compound, symmetry, theory, remark, result
VCrMn2, P4/mmm, r2SCAN meta-GGA, "metallic, and in good metals electrons carry most of the heat", bulk over shear modulus 1.10; longitudinal sound speed 5.79 km/s; transverse sound speed 3.71 km/s; mean sound speed 4.07 km/s; Debye temperature 505 K; minimum lattice thermal conductivity 1.3 W/(m K)
SrAg2GaGe, I4mm, r2SCAN meta-GGA, -, unscreened plasma energy of free electrons 5.50 eV; least unscreened plasma energy over polarisations 4.69 eV; lowest plasmon 12.44 eV; plasmonic quality −ε1/ε2 at 633 nm 0.26; sunlight absorbed by an opaque piece 42 %; daylight through a 10 nm film 40 %